- pristine bixbyite Y2O3(111), etch step CH3Cl(g) → CH3 (on 1 O) + Cl (on 3 Y) (CH3Cl breaking its C-Cl bond), A_cell = 1.94 nm²: r2SCAN+rVV10 (remark: charges from the smooth valence density) net Bader charge on the Y atom involved in the reaction at the transition state 2.20 e, net Bader charge on the O atom involved in the reaction at the transition state -1.31 e, net Bader charge on the C atom involved in the reaction at the transition state -0.07 e, net Bader charge on the Cl atom involved in the reaction at the transition state -0.66 e